Simulation summary

Formula  Case  Functional  Remark  7th highest harmonic vibrational wavenumber of the guest in the rigid glass [cm⁻¹]  8th highest harmonic vibrational wavenumber of the guest in the rigid glass [cm⁻¹]  9th highest harmonic vibrational wavenumber of the guest in the rigid glass [cm⁻¹]  10th highest harmonic vibrational wavenumber of the guest in the rigid glass [cm⁻¹]  11th highest harmonic vibrational wavenumber of the guest in the rigid glass [cm⁻¹]  12th highest harmonic vibrational wavenumber of the guest in the rigid glass [cm⁻¹]
non-crystalline GeS2  one NH3 molecule, solute at rest in its lowest-energy site in one amorphous cell, centred 2.81 Å from the nearest atom of the solute-free host, minimum solute–host separation r(N–Ge) = 2.00 Å  r2SCAN+rVV10  a learned potential made the glass; bonds of the glass change  800  720  440  290  180  160